Calculated properties

[LDA] trigonal BeHgS2 (space group P3m1, no. 156): average electron effective mass = 0.14 m0
[revTPSS] hawleyite (cadmium monosulfide), (001) in-plane biaxial strain of -2.4%: average electron effective mass = 0.13 m0 [observed: unstrained CdS (P63mc): electron mass = 0.2 m_e (0 K)]
[PBE] rock salt calcium monoselenide, (001) in-plane biaxial strain of -2% (remark: doubtful): average electron effective mass = 0.37 m0
[PBE] wurtzite aluminium nitride: average electron effective mass = 0.29 m0
[rev-vdW-DF2] rhombohedral ordered GeS0.5Te0.5 (space group R3m, no. 160): average electron effective mass = 0.34 m0
[PBE+D3(BJ)] BGaP2 (space group P-4m2): average electron effective mass = 0.25 m0
[PBEsol] ZB gallium monoarsenide, shear strain of +0.75% between the [110] and [001] directions: average electron effective mass = 0.02 m0 [observed: unstrained GaAs (F-43m): electron mass = 0.068 m_e (Γ valley)]
[LDA] rutile tin(IV) oxide, 8 GPa: average electron effective mass = 0.20 m0 [observed: SnO2 (P42/mnm) at ambient pressure: electron mass = 0.3 m_e (density-of-states)]